Simulation summary

Si3GeTe4I4 in P1 by HSE12s (remark: doubtful: it includes the strain energy of another functional's geometry) → excess enthalpy over a mechanical mixture of C2/m SiTeI and C2/m GeTeI 0.873 meV/atom